{"formula": "Nb6SiB", "sg": "Amm2", "xc": "r2SCAN meta-GGA", "ΔH_f [eV/atom]": -0.35}
{"formula": "SrSnP2Se6", "sg": "Pc, no. 7", "xc": "r2SCAN+rVV10", "ΔH_f [eV/atom]": -0.72}
{"formula": "VO(OH)2", "sg": "C2/c, no. 15", "xc": "r2SCAN+U+rVV10", "remark": "the magnetic order is undecided", "maximum magnetic moment on an individual atom [Bohr magnetons]": 0.74, "μ_0M_s [T]": 0.23, "energy of the lowest non-ferromagnetic order relative to the ferromagnetic state [meV per magnetic atom]": 0.0}
{"formula": "Rb3Na3MgS4", "sg": "P63mc, no. 186", "xc": "r2SCAN+rVV10", "ΔH_f [eV/atom]": -1.34}
{"formula": "Sr2NiH4", "sg": "Pnma", "xc": "r2SCAN meta-GGA", "atomic volume [Å^3/atom]": 13.3}
{"formula": "ordered Cd0.5Zn0.5O2H2", "sg": "Pc, no. 7", "xc": "HSE06 hybrid DFT", "calculated band-gap energy [eV]": 3.69}
{"formula": "KNbCl6", "sg": "P-6c2, no. 188", "xc": "HSE06 hybrid DFT", "calculated E_g (direct) [eV]": 3.43}
{"formula": "B2O3", "sg": "I213, no. 199", "xc": "r2SCAN meta-GGA", "net magnetic moment μ [μB per atom]": 0.00}